Calculated properties

1. trigonal BaGa₂Ge₂ (#164), Cu-on-Ge substitution (Cu_Ge), 25% Cu doping: DFT-r2SCAN density of states within about 0.4 eV of the Fermi level 0.370 states/eV per atom
2. triclinic PdFe₄Ni₂ (#2): HISS density of states within about 0.4 eV of the Fermi level 0.278 states/eV per atom, spin polarisation near the Fermi level -28.97 %, largest spin moment on one atom 3.252 μB
3. orthorhombic Ba₅Pd₂Bi (#69), neutral Ba vacancy (V_Ba) (14-fold site), 32-atom host supercell: vdW-DF3-opt2 (remark: doubtful: the average over energy may be far from the value at the Fermi level itself, and can even change the other way) density of states within about 0.4 eV of the Fermi level 0.816 states/eV per atom
4. cubic RuCu₃Al₈ (#221), Cd-on-Al substitution (Cd_Al), 1 of 32 replaced: r2SCAN+rVV10 density of states within about 0.4 eV of the Fermi level 0.363 states/eV per atom
5. trigonal La₃PdAl₃Si₂ (#157), neutral interstitial N atom (Nᵢ), 27-atom host supercell: r2SCAN+SOC density of states within about 0.4 eV of the Fermi level 0.417 states/eV per atom
6. trigonal Hf₂ZrC₂N (#156), Nb-on-Hf substitution (Nb_Hf) (next to 3 C and 3 N), 1 of 8 replaced: DFT-PBEsol density of states within about 0.4 eV of the Fermi level 0.212 states/eV per atom
7. tetragonal Pt₄Cu₃Sn (#139), neutral Cu vacancy (V_Cu) (next to 4 Cu and 8 Pt), 32-atom host supercell: HSEsol density of states within about 0.4 eV of the Fermi level 0.282 states/eV per atom
8. monoclinic Hf₈CN₅ (#8), neutral Hf vacancy (V_Hf) (site 6 of 8), 28-atom host supercell: MS-B86bl density of states within about 0.4 eV of the Fermi level 0.382 states/eV per atom
9. La2Sc4Ge3O2 (I4/mmm): BEEF-vdW density of states within about 0.4 eV of the Fermi level 0.590 states/eV per atom
10. monoclinic Sc₃Cu₂Al₇ (#12), neutral Al vacancy (V_Al) (6-fold site), 36-atom host supercell: DFT-HSE06 density of states within about 0.4 eV of the Fermi level 0.364 states/eV per atom
11. Zr3O (R-3c), Na substituting for Zr, 1 in 24: DFT-r2SCAN density of states within about 0.4 eV of the Fermi level 0.599 states/eV per atom
12. rhombohedral Pt₃Cu₂Al₂ (#160), Ag-on-Pt substitution (Ag_Pt) (next to 3 Al, 3 Cu and 6 Pt), 8.33% Ag doping: DFT-r2SCAN density of states within about 0.4 eV of the Fermi level 0.393 states/eV per atom
13. LaAgGa6 (P4/mmm): r2SCAN-L density of states within about 0.4 eV of the Fermi level 0.273 states/eV per atom
14. tetragonal PuRu₂Si₂ (#139), Sc-on-Pu substitution (Sc_Pu), 1 of 5 replaced: N12 density of states within about 0.4 eV of the Fermi level 1.399 states/eV per atom, spin polarisation near the Fermi level 58.16 %, net spin moment of the cell 19.81 μB, largest spin moment on one atom 4.883 μB
15. trigonal Ta₂MoSi₂C₅ (#156): DFT-PBEsol density of states within about 0.4 eV of the Fermi level 0.432 states/eV per atom
16. orthorhombic TaW₃Mo₄ (#47), vanadium-on-W substitution (site 2 of 2), 1 of 12 replaced: DFT-HSE06 density of states within about 0.4 eV of the Fermi level 0.371 states/eV per atom
17. tetragonal MnZnGa₂ (#123), Re-on-Mn substitution (Re_Mn), 1 of 8 replaced: rev-vdW-DF2 density of states within about 0.4 eV of the Fermi level 0.408 states/eV per atom, spin polarisation near the Fermi level -4.05 %, net spin moment of the cell 2.113 μB, largest spin moment on one atom 2.902 μB
18. hexagonal Hf₂MoN₃ (#187), O-on-N substitution (O_N) (site 3 of 3), 1 of 24 replaced: DFT-r2SCAN density of states within about 0.4 eV of the Fermi level 0.500 states/eV per atom
19. trigonal Au₃Cu₄InSn₈ (#156), neutral Sn vacancy (V_Sn) (site 4 of 8), 48-atom host supercell: DFT-r2SCAN density of states within about 0.4 eV of the Fermi level 0.391 states/eV per atom
20. Na (Im-3m): AM05 density of states within about 0.4 eV of the Fermi level 0.461 states/eV per atom, shear modulus (Hill average) 2.87 GPa, Young's modulus (Hill average) 7.72 GPa, elastic constant C11 8.80 GPa, elastic constant C12 7.99 GPa, elastic constant C44 7.74 GPa; vs experimental value: shear modulus = 2.53 GPa, Young's modulus = 6.8 GPa (bcc, 298 K), C11 = 7 GPa (bcc, single crystal, 298 K), C12 = 6.22 GPa (cubic, single crystal, 299 K), C44 = 4.34 GPa (bcc, single crystal, 299 K)
21. W2MoGe2Si4 (I4mm), neutral Mo vacancy, 36-atom cell: DFT-PBEsol density of states within about 0.4 eV of the Fermi level 0.209 states/eV per atom
22. monoclinic Nb₆O (#12), neutral O vacancy (V_O), 28-atom host supercell: DFT-r2SCAN density of states within about 0.4 eV of the Fermi level 0.850 states/eV per atom
23. Ba2Au4Zn3Ga (P-4m2), neutral Zn vacancy (4-fold site), 30-atom cell: DFT-r2SCAN density of states within about 0.4 eV of the Fermi level 0.466 states/eV per atom
24. tetragonal BaAg₂InSe₄ (#121): optB88-vdW (remark: doubtful: the average over energy may be far from the value at the Fermi level itself, and can even change the other way) density of states within about 0.4 eV of the Fermi level 0.287 states/eV per atom